Formula & Symmetry & System & Method & Remark & Result \\
\hline
orthorhombic HgCa2Sb & Amm2 & (111) slab & r2SCAN+rVV10 & - & surface energy per unit area 0.7 J/m^2 \\
monoclinic Al4BaO7 & C2/c & (11-1) slab & r²SCAN & - & surface energy per unit area 1.3 J/m^2 \\
triclinic Ga2BaSiSe6 & P1 & (100) slab & r²SCAN & may be polar & surface energy per unit area 0.5 J/m^2 \\
rhombohedral Y4AsS3 & R-3m & - & r²SCAN & - & density 4.97 g/cc; formation energy ΔE_cp relative to the most competing phases 9 meV atom⁻¹; cohesive energy 5.69 eV per atom; electronic DOS g(E_F) 0.40 per eV per atom \\